An ordered monolayer of the thiol C11H24OS (R-SH → RS* + ½ H2, R = 11-hydroxyundecyl) on pristine Mo(110) was studied in BEEF-vdW on rev-vdW-DF2 geometries (remark: not checked against measurements; a small difference, which magnifies errors), where its differential reaction energy per molecule from 3.58 to 4.09 molecules/nm² (negative = favorable) equals -2.1 eV and its differential reaction energy per molecule from 4.09 to 4.77 molecules/nm² (negative = favorable) equals -2.6 eV.
The band of the symmetric C-H stretch of CH3 bonded to Si (2 modes per cell) at the reacting site after the step O-H* + SiMe3Cl → O-SiMe2Cl* + CH4 on α-cristobalite SiO₂(101) with a single-silanol density of 4.9 nm⁻² (1.6 nm² per periodic cell) was studied in DFT-PBEsol (remark: not checked against measurements; the product may have lower forms), where its IIR per cell (E ⊥ surface) equals 1.5 km/mol.
gaseous ZrCl4(thf) (name: tetrachloro(tetrahydrofuran)zirconium) was studied in binary-encounter-Bethe (BEB) theory on Hartree-Fock orbitals with an ωB97M-V threshold (remark: not checked against measurements; Hartree-Fock's electronic state may differ from DFT's), where its electron-impact TICS at 100 eV equals 25.6 Å², its electron-impact TICS at 200 eV equals 20.4 Å², its electron-impact TICS at 500 eV equals 12.0 Å² and its electron-impact TICS at 1000 eV equals 7.25 Å².
the gas-phase reaction e + Ti(SiH₃)Cl₃ → Ti(SiH₃)Cl₂⁺ + Cl + 2e with rearrangement of the fragment ion was studied in ωB97M-V//ωB97X-D3(BJ) (remark: not checked against measurements; unsure, as CCSD(T) disagrees), where its Eth (thermochemical, 0 K) equals 11.71 eV.
Within ωB97M-V//ωB97X-D3(BJ), the gas-phase ion-pair dissociation e⁻ + MoBr₂(CO) → MoBr(CO)⁺ + Br⁻ + e⁻ (remark: not checked against measurements) is found to have an Eth (thermochemical, 0 K) of 7.60 eV.
Within RPBE//rev-vdW-DF2, P₂Pd in C2/c, no. 15 (remark: not checked against measurements; counts from a falsely ferromagnetic state of an element) is found to have a free energy of formation from the elements (solid Pd + black phosphorus) at 200 °C, harmonic approximation of -0.431 eV atom⁻¹, a free energy of formation from the elements (solid Pd + black phosphorus) at 300 °C, harmonic approximation of -0.426 eV atom⁻¹ and a free energy of formation from the elements (solid Pd + black phosphorus) at 400 °C, harmonic approximation of -0.421 eV atom⁻¹.
Within r2SCAN-D4//ωB97X-D3(BJ), gaseous GaH2(NHtBu) (name: (tert-butylamido)dihydridogallium) (remark: not checked against measurements; the ion is at best metastable) is found to have an electron affinity E(optimized neutral) − E(optimized anion) of 0.08 eV and a VDE (anion) of 0.81 eV.
Within HISS, interstitial H complexed with a C atom occupying an O lattice site in monoclinic HfO₂ (O site, CN = 4 (Hf), d_avg = 2.20 Å, M = 1 μB (q = 0), 0 μB (q = -1), metastable at q = 0) (remark: one charge is never the lowest (negative U); such values missed their lab check) is found to have a vertical luminescence energy for conduction-band electron capture, initial defect charge 0 of 2.17 eV and a vertical excitation energy from the defect level to the CBM, initial charge state -1 of 4.44 eV.